SrHgPb (P63mc) was studied in r²SCAN, where its energy of formation equals -0.60 eV/atom.